Simulation summary

r2SCAN ΔSCF on r2SCAN+rVV10 geometries predicts that a surface W atom (bonded to O and 10 W, and to In of the adsorbate; 1.2 Å below the adsorbate-free surface's top heavy atom; one of 2 alike) beside the adsorbed product of the step InMe3 → InMe2* + Me* on W(110) slab with a p(2×1) array of O adatoms in threefold-coordinated hollows (½ monolayer) (θ = 0.88 nm⁻²) (remark: its lab check passed, but had no case like this; the product may have lower forms) has a core-level W 4f7/2 binding energy (from the Fermi level, calibrated to one measured line) of 31.44 eV, a core-level W 4f7/2 binding-energy shift (relative to the substrate's own line) of 0.04 eV, an initial-state part of the W 4f7/2 shift (relative to the substrate's own line) of 0.19 eV and a final-state (screening) part of the W 4f7/2 shift (relative to the substrate's own line) of -0.15 eV.